Calculated properties

| Compound | Space group | Case | Method | Remark | Result |
|---|---|---|---|---|---|
| orthorhombic Ta2TiNi6Al3 | Immm, no. 71 | - | MACE-MPA-0 (machine-learned potential) | - | G_Hill 48.42 GPa; Young's modulus E in the Hill approximation 133.2 GPa; max. Γ phonon freq. (computed cell) 304.0 cm-1; E_mix (ref. TiNi2Al and TaNi2Al, both Fm-3m) 0.014 meV atom⁻¹; Voigt-Reuss-Hill Poisson ratio ν_VRH 0.376; longitudinal sound velocity vl (polycrystalline) 5.230 km s⁻¹ |
| tetragonal TaNi6Sn | P4/mmm, no. 123 | +1% biaxial strain in the (110) plane | r2SCAN | - | atomic volume 12.4 Å³/atom |
| tetragonal Ca2TeO | P4/mmm, no. 123 | - | MS1 | - | calculated band gap 1.88 eV |
| trigonal WVSe2Te2 | P3m1, no. 156 | - | r²SCAN+rVV10 | - | min. optical phonon freq. at Γ (imag. as negative) 22.01 cm-1 |
| tetragonal MoCuAl4 | I4/mmm, no. 139 | - | SCAN | - | density of electronic states g(E) within roughly 0.2 eV on either side of the Fermi level 0.153 states/eV per atom |
| triclinic Na2BeGeSe3S | P1, no. 1 | +1.5% biaxial strain in the (001) plane, other dimensions held | HLE17 | - | calculated Eg^dir 2.625 eV |
| tetragonal CaCo2SiSn | I4mm, no. 107 | - | HISS | - | min. optical phonon freq. at Γ (imag. as negative) 168.2 cm-1 |
| trigonal Al3AsSb2 | P3m1, no. 156 | - | PET-OMAD-S (machine-learned potential) | without LO-TO splitting | highest-frequency Γ mode without LO–TO splitting 345 cm-1 |
| trigonal Ca2MgSe3 | P-3m1, no. 164 | on the lattice of Ca2MgS3 | evGW0@PBEsol | - | calculated band gap 3.40 eV |
| HfTiAgCu | P4mm | - | PET-OMat-S (machine-learned potential) | - | ΔEf -0.12 eV atom⁻¹ |
| orthorhombic copper germanium telluride (Cu2GeTe3) | Imm2, no. 44 | -0.75% uniaxial strain along [001] | r2SCAN | without LO-TO splitting | highest-frequency Γ mode without LO–TO splitting 220 cm-1 |
| WMoIrPt | Pmmm | - | PBEsol | - | atomic volume 14.8 Å³/atom |